crystal	theory	remark	result
single Br atom on a freestanding 1H-WS$_{2}$ monolayer with one S vacancy in the top surface	HSE06-D3(BJ) on r²SCAN+rVV10 geometries	barely checked against measurements	deepest-site energy referenced to an adatom on the defect-free sheet -2.01 eV
one In atom on substrate-free monolayer 1H-WSe$_{2}$ with a W-centred vacancy including three of its first-shell Se atoms (cut from the top face)	rev-vdW-DF2 on r²SCAN+rVV10 geometries	the same calculation in r2SCAN+rVV10 missed its lab check	energy relative to an adatom on the pristine sheet at its deepest site -1.43 eV; transition-state energy of through-layer migration, adatom on the pristine layer as reference -0.91 eV
single S atom on free-standing nanoporous graphene (one hexagon of six C atoms removed, 6 pore-edge atoms substituted by N)	HSE06-D3(BJ) on r²SCAN+rVV10 geometries	barely checked against measurements	deepest-site energy referenced to an adatom on the defect-free sheet -0.98 eV